DFT results

We ran transition-state theory on optB88-vdW//r2SCAN+rVV10 on Mo(CO)6 adsorbed on a full inhibitor layer of acetylacetone (enol) (bound by Hacac + NH2* → C5H7O2* + NH3; 3.4 per nm²), less one molecule per cell, on a-Si₃N₄ with an areal density of 4.3 per nm² for NH₂ and 4.3 per nm² for NH (1.16 nm² periodic slab, gas held at 10 Pa) (remark: not checked against measurements; one patch of a glass that a learned potential made; the slab has a lower form; with estimated vibrations) and found that its log10 of the equilibrium fractional coverage by the intact molecule, ignoring reactions (250 °C) is -4.8.
We ran transition-state theory on r2SCAN+rVV10 on tricarbonyl(trimethylenemethane)ruthenium adsorbed on a full inhibitor layer of ethanethiol (bound by EtSH → C2H5S* + ½ H2; 6.3 per nm²) on bare ruthenium(0001) (1.57 nm² periodic slab, gas held at 10 Pa) (remark: not checked against measurements; with estimated vibrations) and found that its log10 of the equilibrium fractional coverage by the intact molecule, ignoring reactions (250 °C) is -10.3.
When tricarbonyl(trimethylenemethane)ruthenium adsorbed on a full inhibitor layer of 1,3-dimethylimidazol-2-ylidene (bound by IMe + H* → C5H9N2*; 0.7 per nm²) on amorphous SiO₂ with a methylated surface, used as a model of SiOCH, having 2.8 Si-CH₃ and 1.4 OH per square nanometer (1.45 nm² periodic slab, gas held at 10 Pa) is calculated with transition-state theory on optB88-vdW//r2SCAN+rVV10 (remark: not checked against measurements; one patch of a glass that a learned potential made; the slab may have a lower form; with estimated vibrations), the log10 of the equilibrium fractional coverage by the intact molecule, ignoring reactions (250 °C) is -7.8.
We ran transition-state theory on r2SCAN+rVV10 on H2 adsorbed on a full inhibitor layer of butanal (bound by butanal + H* → C4H9O*; 3.0 per nm²) on monoclinic ZrO₂(1̄11), hydroxylated (4.5 bridging OH per nm²) (1.33 nm² periodic slab, gas held at 10 Pa) (remark: this method missed its lab check on layers' densities and losses; the reference surface relaxed to a lower form) and found that its log10 of the equilibrium fractional coverage by the intact molecule, ignoring reactions (250 °C) is -8.2.
We ran transition-state theory on optB88-vdW//r2SCAN+rVV10 on tetrakis(tert-butoxo)hafnium adsorbed on a full inhibitor layer of butanethiol (bound by BuSH + OH* → C4H9S* + H2O; 3.3 per nm²), less one molecule per cell, on amorphous HfO2 with 6.7 OH per nm² (1.19 nm² cell, gas at 10 Pa) (remark: not checked against measurements; crowded by its periodic images; one patch of a glass that a learned potential made; with estimated vibrations) and found that its log10 of the equilibrium fractional coverage by the intact molecule, ignoring reactions (250 °C) is -4.1.
When MoCl5 adsorbed on a full inhibitor layer of benzaldehyde (bound by benzaldehyde → C7H5O* + ½ H2; 2.0 per nm²) on bare W(110) (1.48 nm² cell, gas at 10 Pa) is calculated with transition-state theory on rev-vdW-DF2//r2SCAN+rVV10 (remark: not checked against measurements; with estimated vibrations), the log10 of the equilibrium fractional coverage by the intact molecule, ignoring reactions (400 °C) is -1.8.
When MoO2Br2 adsorbed on a full inhibitor layer of acetic acid (bound by AcOH + OH* → C2H3O2* + H2O; 5.4 per nm²) on a-Al₂O₃ slab with 7.2 surface OH per nm² (1.11 nm² periodic slab, gas held at 10 Pa) is calculated with transition-state theory on HSE06-D3(BJ)//r2SCAN+rVV10 (remark: not checked against measurements; one patch of a glass that a learned potential made; the reference layer relaxed to a lower form; the slab has a lower form; with estimated vibrations), the log10 of the equilibrium fractional coverage by the intact molecule, ignoring reactions (400 °C) is -6.0.
When (cyclopentadienyl)tris(dimethylamido)hafnium adsorbed on a full inhibitor layer of pyridine (bound by pyridine → C5H4N* + ½ H2; 4.7 per nm²), less one molecule per cell, on bare copper(111) (1.48 nm² periodic slab, gas held at 10 Pa) is calculated with transition-state theory on rev-vdW-DF2//r2SCAN+rVV10 (remark: not checked against measurements; with estimated vibrations), the log10 of the equilibrium fractional coverage by the intact molecule, ignoring reactions (250 °C) is -9.1.
When bis(ethylcyclopentadienyl)ruthenium adsorbed on a full inhibitor layer of (dimethylamino)trimethylsilane (bound by SiMe3(NMe2) + H* → SiC3H9* + C2H7N; 3.4 per nm²) on a-InGaZnO₄ slab with 6.9 surface OH per nm² (1.16 nm² periodic slab, gas held at 10 Pa) is calculated with transition-state theory on r2SCAN+rVV10 (remark: not checked against measurements; crowded by its periodic images; one patch of a glass that a learned potential made; the slab has a lower form; with estimated vibrations), the log10 of the equilibrium fractional coverage by the intact molecule, ignoring reactions (250 °C) is -8.5.
When HfCl4 adsorbed on a full inhibitor layer of pyridine (bound by pyridine → C5H4N* + ½ H2; 4.6 per nm²) on bare molybdenum(110) (1.54 nm² periodic slab, gas held at 10 Pa) is calculated with transition-state theory on rev-vdW-DF2//r2SCAN+rVV10 (remark: not checked against measurements; with estimated vibrations), the log10 of the equilibrium fractional coverage by the intact molecule, ignoring reactions (250 °C) is -11.1.
We ran transition-state theory on HSE06-D3(BJ)//r2SCAN+rVV10 on tetraisopropoxohafnium adsorbed on a-WO₃ with 4.1 OH/nm² (W native oxide model) (1.46 nm² periodic slab, gas held at 10 Pa) (remark: not checked against measurements; one patch of a glass that a learned potential made) and found that its log10 of the equilibrium fractional coverage by the intact molecule, ignoring reactions (250 °C) is -1.6.
When bis(2,4-dimethylpentadienyl)ruthenium adsorbed on Si(100)-(2×1), with one H on each dimer atom (1.18 nm² cell, gas at 10 Pa) is calculated with transition-state theory on HSE06-D3(BJ)//r2SCAN+rVV10 (remark: not checked against measurements; crowded by its periodic images), the log10 of the equilibrium fractional coverage by the intact molecule, ignoring reactions (250 °C) is -7.3.